We ran ωB97M-V//ωB97X-D3(BJ) on the gas-phase dissociation cyclopentanone⁺ → C5H7O (SMILES O=C1[CH]CCC1) + H⁺ (remark: not checked against measurements) and found that its dissociation energy at 0 K is 8.18 eV.

We ran r²SCAN on an N atom (bonded to 6 Ta at 2.17 to 2.30 Å; 3.1 Å from the defect's centre; 2.2 Å into the electrode from the electrode's outer plane) at an N vacancy (4.4 Å into the electrode from the electrode's outer plane) in a stack of TaN(001)–amorphous HfO2–TaN(001) junction with O added at an areal density of 4.8 nm⁻² (remark: one small model of the interface; the stack has a lower, rebuilt form) and found that its Bader charge of N (ground state) is -1.83 e.

When an As atom (bonded to 4 Mo of the surface) of reacted AsH3 (split into As (on Mo) and 3 × H (on Mo)) on bare Mo(110) (coverage 0.89 per nm²) is calculated with RPBE ΔSCF on r2SCAN+rVV10 geometries (remark: its lab check passed, but had no case like this; its calibration, in a metal, may not carry over; other products may be lower), the core-level As 3d5/2 binding energy (from the Fermi level, calibrated to one measured line) is 40.24 eV.

We ran LAK on r2SCAN geometries on an O atom (bonded to 3 In and 1 Ga; 3.26 Å from the defect) at interstitial H (charge +1; as a hydroxyl; nearest metals In at 2.7 Å, In at 2.7 Å, In at 2.8 Å, In at 2.8 Å and In at 2.9 Å) in amorphous In-Ga-Zn oxide (In:Ga:Zn = 10:1:1) (remark: such values missed their lab check; a learned potential made the glass; the sign means little, as η is near 1) and found that its quadrupole coupling C_Q of ¹⁷O is 2.04 MHz.

We ran r²SCAN on an O atom (bonded to 3 In and 1 Zn; 3.94 Å from the defect) at an O vacancy holding two H (charge 0; as two H on metals; the missing O was bonded to 4 In; nearest metals In at 2.2 Å, In at 2.2 Å, In at 2.2 Å, In at 2.3 Å and In at 3.7 Å) in amorphous indium gallium zinc oxide with an atomic ratio of In:Ga:Zn = 4:1:1 (remark: not checked against measurements; a learned potential made the glass; includes a lasting rearrangement of the glass; with the core hole its sign may differ) and found that its initial-state O 1s binding-energy shift (relative to its element's mean in the defect-free film) is 0.08 eV and its initial-state O 1s binding-energy shift (relative to the same atom without the defect) is 0.23 eV.

We ran r²SCAN on the self-trapped-hole peroxide state (q = +2) in a-In-Ga-Zn-O with In:Ga:Zn = 2:1:1 (charge +2, as a peroxide ion, with O bonded to Ga at 1.92 Å, In at 2.34 Å, and O bonded to Ga at 1.89 Å, Zn at 2.06 Å) (remark: a learned potential made the glass; the holes would rather be in the valence band) and found that its O-O bond length is 1.502 Å, its highest harmonic wavenumber of the defect's atoms, with the host held is 820 cm-1 and its mean Bader charge of that O is -0.72 e.

When gaseous Rh(EtCp)(C2H4) (name: (ethylcyclopentadienyl)(ethylene)rhodium) is calculated with binary-encounter-Bethe (BEB) theory on Hartree-Fock orbitals with an ωB97M-V threshold (remark: not checked against measurements; Hartree-Fock's electronic state may differ from DFT's), the electron-impact ionization rate coefficient (Maxwellian electrons, kT = 2 eV) is 1.4e-15 m³/s, the electron-impact ionization rate coefficient (Maxwellian electrons, kT = 3 eV) is 7.9e-15 m³/s, the electron-impact ionization rate coefficient (Maxwellian electrons, kT = 5 eV) is 4.2e-14 m³/s and the electron-impact ionization rate coefficient (Maxwellian electrons, kT = 10 eV) is 1.9e-13 m³/s.

When Al_Zr in B1 ZrN is calculated with GGA-PBEsol (remark: not checked against measurements), the change in formation energy at a hydrostatic volume change of -1.5% is -138 meV, the change in formation energy at a hydrostatic volume change of +1.5% is 129 meV, the change in formation energy at -2% biaxial strain in the (001) plane is -355 meV, the change in formation energy at +2% biaxial strain in the (001) plane is 224 meV, the change in formation energy at -1% strain under uniaxial stress along [100] is -69 meV and the change in formation energy at +1% strain under uniaxial stress along [100] is 52 meV.